Simulation summary

PBEsol+DMFT run on hexagonal Ga3MnY2 (P63/mmc) finished: largest lasting moment of a d shell in the paramagnet = 3.179 μB, largest instantaneous moment of a d shell = 3.422 μB
TASK run on SnS2 (I41/amd), Na substituting for Sn, 1 in 8 (remark: doubtful) finished: net spin moment of the cell = 1 μB, largest spin moment on one atom = 0.178 μB
r2SCAN meta-GGA run on (110) tetragonal Al3Fe4Mn surface (P4/mmm), 4.0 Å film (remark: doubtful) finished: work function = 4.3 eV
DFT (PBEsol) run on Nb2Sn3 (Cmce) finished: formation energy = -0.2 eV/atom
r2SCAN meta-GGA run on rhombohedral AuPd3Sb8 (R-3), substitutional lead on the antimony site (PbSb) (next to 1 Au, 2 Pd and 1 Sb), 1 in 16 finished: density of states within about 0.4 eV of the Fermi level = 0.335 states/eV per atom
r2SCAN+SOC run on (100) tetragonal AuZr8 surface (I4/mmm), 19.1 Å film finished: calculated band gap = 0.0 eV
TASK run on rock-salt SnSe (Fm-3m), Rh substituting for Sn, 1 in 27 (remark: doubtful: the moment doesn't fit the electron count, so bands are partly filled on this k-mesh) finished: calculated gap between filled and empty levels = 0.000 eV
HSE06 hybrid DFT run on hexagonal RhTiAs (P-62m) finished: density of states within about 0.2 eV of the Fermi level = 0.352 states/eV per atom
HSE06+D3 run on HfTiZr2S8 (C2) finished: mean distance from Hf to its 6 nearest neighbours = 2.524 Å, mean distance from Ti to its 6 nearest neighbours = 2.438 Å
r2SCAN meta-GGA run on (100) orthorhombic CuBa2O3 surface (Immm), 5.6 Å film finished: mean distance to the nearest neighbour = 2.120 Å, distance between the film's outermost nuclei = 3.876 Å, shortest distance between two atoms = 1.966 Å
DFT (PBEsol) run on orthorhombic SnSi3CGe3 (Pmm2), substitutional phosphorus on the carbon site (PC), 1 in 4 finished: substitution energy = -1.8 eV
HSE06 hybrid DFT run on tetragonal Al4Mn2Hf (I4/mmm) finished: net magnetic moment = 0.8 μB/atom